crystal & symmetry & functional & result \\
\hline
La2Rh2In & #127 & r2SCAN & ratio of absorption cross-section to particle volume for a small sphere suspended in water at wavelengths of 400 to 700 nm 16 μm²/μm³; ratio of absorption cross-section to particle volume for a small sphere suspended in water at wavelengths of 700 to 1350 nm 4.3 μm²/μm³ \\
YMgPt2Ga2 & #164 & r2SCAN & wavelength of the reflectance dip 470 nm; reflectance R(λ_dip) 35 % \\
SrCaPt2Zn & Imm2 & r2SCAN & density of states at the Fermi level with spin-orbit coupling 0.41 per eV per atom \\
Hf4CoCuP2 & #6 & r2SCAN & Hf 5d PDOS at EF (states/eV/Hf atom) 0.63; Co 3d PDOS at EF (states/eV/Co atom) 0.63; Cu 3d PDOS at EF (states/eV/Cu atom) 0.12; P 3p PDOS at EF (states/eV/P atom) 0.079 \\